DFT results

The etch step (*O)3Si(OCH3) + H2O(g) → (*O)2Si(OCH3)(OH) + *OH (H2O breaking the Si-O back bond) on (101) surface of α-cristobalite SiO₂ with a single-silanol density of 4.9 nm⁻² (1.63 nm² surface cell) was studied in r2SCAN+rVV10 (remark: charges from the smooth valence density), where its combined Bader charge at the saddle point of the atoms originally in the gas phase equals -0.07 e and its summed Bader partial charge of the atoms supplied by the gas (after reaction, before product desorption) equals -0.11 e.